DFT results

| compound | space group | case | theory | remark | result |
|---|---|---|---|---|---|
| B2NP | P3m1 | (11-20) surface, 7.2 Å film | HSE06@PBE | - | E_vac − E_VBM 5.28 eV |
| delta′-Ti2N | - | (100) surface plane, 6.2-Å-thick slab | AM05 | - | electron work function 2.73 eV |
| Sn4Pt | Ccce | - | PBE | - | ΔHf -0.29 eV/atom |
| SnSi3S8 | C2 | - | PBE | - | mean Sn–neighbor distance (4 nearest neighbors) 2.440 Å; mean Si–neighbor distance (4 nearest neighbors) 2.157 Å |
| L12 In3Y | - | (111) surface plane, 10.5-Å-thick slab | r²SCAN+rVV10 | doubtful | density of states within about 0.2 eV of the Fermi energy 0.478 states/eV per atom |
| AlBN2 | P3m1 | (11-20) surface plane, 5.7-Å-thick slab | PBEsol | - | mean distance to the closest neighbouring atom 1.547 Å; separation of the film's two opposite outermost atomic planes 4.651 Å; closest atom–atom distance 1.447 Å |
| Ge4Si | P-1 | neutral Si-on-Ge antisite defect (SiGe) (site 4 of 4), periodic cell with 30 atoms | PBE | - | avg. 1NN radial relaxation around the defect (+ outward, − inward) -0.045 Å; maximum displacement of a host atom from its unrelaxed position 0.046 Å |
| In2AlSc3N6 | C2/m | - | LDA | doubtful | direction-averaged hole mass mh (harmonic mean) 0.678 m_0 |
| Al2In3As5 | Cm | neutral native Al interstitial (Al_i), 30-atom simulation cell, with respect to the elemental phases | MACE-MPA-0 (machine-learned potential) | - | formation energy 1.90 eV |
| Rb2CO3 | P63/mcm | (10-11) surface plane, 6.1-Å-thick slab | r2SCAN | - | E_vac − E_VBM 3.37 eV |
| HfZrS3Se | P3m1 | neutral O interstitial, 24-atom cell | HSE06@PBE | - | theoretical largest spacing between adjacent energy levels near the Fermi level 1.403 eV; theoretical highest occupied to lowest unoccupied eigenvalue gap 1.403 eV |
| Ge3Si3N8 | P-6 | neutral N vacancy (next to 3 Si), 28-atom cell | PBE | - | highest spin moment of any atom 0.047 μB |
| SnZrTe4 | P3m1 | neutral interstitial O (O_i), 24-atom simulation cell, with respect to the elemental phases | SevenNet-0 (machine-learned potential) | doubtful: it includes the strain energy of another functional's geometry | formation energy -2.57 eV |
| CoThSi3 | I4mm | - | vdW-DF-cx | - | density of states within about 0.4 eV of the Fermi energy 0.374 states/eV per atom |
| HfTe2 | P-3m1 | 2D form, number of layers: 1 | PBE+D3(BJ) | - | cleavage energy 0.52 J/m2 |
| BiAu2 | Fd-3m | substitutional Ge on the Bi site (GeBi), sublattice concentration 1/8 | r2SCAN | doubtful: it includes the strain energy of another functional's geometry | ΔE_sub 0.84 eV |